optB88-vdW//r2SCAN+rVV10 predicts that the reaction Mo(PhEt)2 → C16H19Mo* + H* (by C-H scission; Mo(PhEt)2 = bis(ethylbenzene)molybdenum) at a full inhibitor layer of trimethoxy(propyl)silane (bound by Si(nPr)(OMe)3 → SiC5H13O2* + CH2O* + ½ H2; 2.0 per nm²) on Mo (110), bare (1.54 nm² cell) (remark: not checked against measurements) has a reaction energy (from the separated reactants to the adsorbed products) of -0.70 eV.

RPBE//rev-vdW-DF2 gives the reaction Ta((CH3)3CNH)(NH2)* + H* → Ta(NH2)* + (CH3)3CNH2* on N-terminated ε-TaN(10-11) (remark: this method puts whole depositions too far uphill) a reaction energy (each species adsorbed separately) of 0.91 eV.

optB88-vdW//rev-vdW-DF2 gives surface decomposition of AlHI* to AlH* + I* on the Al termination of Al3Ti(110) (remark: this method puts whole depositions too far uphill) a reaction energy (each species adsorbed separately) of 0.17 eV.

optB88-vdW//r2SCAN+rVV10 gives the reaction Mo(NtBu)2(NMe2)2 → Mo(NtBu)2(NMe2)* + NMe2* (Mo(NtBu)2(NMe2)2 = bis(tert-butylimido)bis(dimethylamido)molybdenum) on clean (100)-oriented TiN surface (1.78 nm² cell) (remark: not checked against measurements) a reaction energy (from the separated reactants to the adsorbed products) of -3.75 eV.

rev-vdW-DF2//r2SCAN+rVV10 gives the reaction HfCl4 → HfCl3* + Cl* on bare Pt(111) (1.07 nm² cell) (remark: not checked against measurements; its electronic state is in doubt) a reaction energy (from the separated reactants to the adsorbed products) of -1.45 eV.

HSE06-D3(BJ)//r2SCAN+rVV10 gives the etch step *Ga + *AsH + HF(g) + HF(g) → *Ga-F + *AsH-H + HF(g) (HF splitting its H-F bond over Ga and AsH, with a second HF as the proton's relay) on GaAs(110), with one OH on each top Ga and one H on each top As (1.35 nm² cell) (remark: not checked against measurements; an adsorbed atom ends beneath the surface; the surface is metastable, as it has a lower form) a reaction energy (from the separated reactants to the separated products, at the best site found) of 0.11 eV.

rev-vdW-DF2 predicts that the elementary step CoH* + H* ⟶ Co* + H2* on Al/Co-terminated CoAl(110) (remark: this method puts whole depositions too far uphill; the program warned about an electronic state) has a reaction energy (each species adsorbed separately) of 1.03 eV.

rev-vdW-DF2 on r2SCAN+rVV10 geometries gives the reaction La-O + NH3 → La-NH2 + H-O of one molecule with one La-O bond in amorphous LaAlO3 (at one 2.45 Å bond picked as typical, with the attacked La bonded to 6 O, and the leaving O to 1 Al and 3 La at angles of 99°, 112° and 121° to the bond) (remark: the same calculation in r2SCAN+rVV10 missed its lab check on reaction energies; a learned potential made the glass; other bonds change too; the search is unsure in glasses with a metal; the attacked bond doesn't fully break) a reaction energy (from the free gas and the empty glass, negative if favourable) of 1.82 eV.

RPBE//rev-vdW-DF2 predicts that surface decomposition of SiBrCl2* to SiCl2* + Br* on the Si termination of Mo5Si3(110) (remark: not checked against measurements) has a reaction energy (each species adsorbed separately) of -0.96 eV.

rev-vdW-DF2 gives the reaction Ru(CH3)Cp(CO)2* + O* → Ru(CH3)Cp(CO)* + CO2* on Ru(0001) (remark: this method puts whole depositions too far uphill) a reaction energy (each species adsorbed separately) of 0.87 eV.

optB88-vdW//rev-vdW-DF2 gives the dissociation of adsorbed SiH2OH into adsorbed SiH2 and OH on Si-terminated hexagonal MoSi2(10-11) (remark: not checked against measurements; the surface itself rearranges) a reaction energy (each species adsorbed separately) of -0.07 eV.

r2SCAN+rVV10 predicts that the reaction HfCl4 → HfCl3* + Cl* at a full inhibitor layer of pyrrole (bound by pyrrole → C4H4N* + ½ H2; 4.0 per nm²), less one molecule per cell, on bare Cu(111) (1.48 nm² cell) (remark: not checked against measurements; the inhibitors move aside, over an unknown barrier) has a reaction energy (from the separated reactants to the adsorbed products) of -1.79 eV.

RPBE//rev-vdW-DF2 predicts that the reaction CH2NC* → CHNC* + H* on Co/Si-terminated CoSi(100) (remark: not checked against measurements) has a reaction energy (each species adsorbed separately) of 0.42 eV.

HSE06-D3(BJ)//r2SCAN+rVV10 gives the reaction [C6H6N]* + MoOCl4 → Cl* + [C6H6N]MoOCl3 at a full inhibitor layer of aniline (bound by aniline + OH* → C6H6N* + H2O; 4.5 per nm²), less one molecule per cell, on non-crystalline Al2O3 with 7.2 surface OH groups per square nanometer (1.11 nm² cell) (remark: not checked against measurements; its electronic state is in doubt; one patch of a glass that a learned potential made; the slab has a lower form) a reaction energy (from the separated reactants to the separated products) of -0.35 eV.

rev-vdW-DF2//r2SCAN+rVV10 predicts that the reaction NH2* → NH* + H* (decomposition of an adsorbed fragment; the group's H moves to a surface Si atom that is two bonds from its site) at two neighbouring top atoms (Si-NH2 and bare Si) on otherwise H-passivated 4H-SiC(0001) (0.98 nm² cell) (remark: not checked against measurements) has a reaction energy of 1.10 eV.

r2SCAN+rVV10//rev-vdW-DF2 predicts that the bond-breaking step that turns adsorbed SiHCl3 into adsorbed SiCl3 plus hydrogen adatom on Co/Si-terminated CoSi2(110) (remark: not checked against measurements) has a reaction energy (each species adsorbed separately) of -1.07 eV.

r2SCAN+rVV10//rev-vdW-DF2 predicts that the reaction CH3CCHC(CH2)O* → CH3CCHCCH2* + O* on Si-terminated NiSi2(111) (remark: not checked against measurements) has a reaction energy (each species adsorbed separately) of 0.24 eV.

RPBE//r2SCAN+rVV10 predicts that the reaction Ru(EtCp)(NC4H4) → Ru(EtCp)* + NC4H4* (Ru(EtCp)(NC4H4) = (ethylcyclopentadienyl)(pyrrolyl)ruthenium) on bare C54 TiSi2(001) surface (1.57 nm² cell) (remark: not checked against measurements; the slab has a lower form) has a reaction energy (from the separated reactants to the adsorbed products) of -1.96 eV.

rev-vdW-DF2//r2SCAN+rVV10 predicts that the reaction Ru(EtCp)2 → Ru(EtCp)* + EtCp* (Ru(EtCp)2 = bis(ethylcyclopentadienyl)ruthenium) on amorphous WO3 with an OH density of 4.1 nm⁻², as a model of native W oxide (1.46 nm² cell) (remark: not checked against measurements; one patch of a glass that a learned potential made) has a reaction energy (from the separated reactants to the adsorbed products) of 0.84 eV.

r2SCAN+rVV10//rev-vdW-DF2 gives *SiH3SiH2SiH2 → *SiH2SiH2 + *SiH3 on the Si-terminated (10-12) facet of TaSi2 (remark: not checked against measurements; an adsorbate has partly split) a reaction energy (each species adsorbed separately) of -0.84 eV.

HSE06-D3(BJ)//r2SCAN+rVV10 predicts that the reaction OH* + BuNH2 → C4H10N* + H2O (BuNH2 = butylamine) on non-crystalline SiO2 with 4.1 surface OH groups per square nanometer (1.45 nm² cell) (remark: not checked against measurements; one patch of a glass that a learned potential made; the gaseous product is hardly bound there; the slab has a lower form) has a reaction energy (from the separated reactants to the adsorbed products) of 0.17 eV.

rev-vdW-DF2//r2SCAN+rVV10 predicts that the reaction H(g) + H* → H2(g) (abstraction by a radical) at a surface Ga atom on H-covered GaN(0001) (H on three top atoms in four, 1.05 nm² cell) (remark: not checked against measurements) has a reaction energy (from the separated reactants to the separated products) of -1.27 eV, a reaction energy (from the separated reactants to the adsorbed products, before desorption) of -1.43 eV and a desorption energy of the gaseous product of 0.17 eV.

optB88-vdW//rev-vdW-DF2 predicts that the reaction cyclo[CCCHCHCH]* → CHCHCHCC* on Ni/Si-terminated NiSi(111) precovered with 13.0 Si per nm² (1.16 nm² cell) (remark: not checked against measurements) has a reaction energy (each species adsorbed separately) of 1.02 eV.

r2SCAN+rVV10//rev-vdW-DF2 gives the reaction W((CH3)3CN)2(CH3NCH2)(N(CH3)2)* → W((CH3)3CN)2(N(CH3)2)* + CH3NCH2* on Si-terminated tetragonal WSi2(112) (remark: this method puts whole depositions too far uphill; the surface itself rearranges) a reaction energy (each species adsorbed separately) of -0.84 eV.